At the DFT-LDA level, sulfur-site arsenic in NbMoSSe3 (space group Pmm2) (1 in 4) shows a near-Fermi-level density of states (DOS, window half-width ≈ 0.4 eV) of 0.575 states/eV per atom.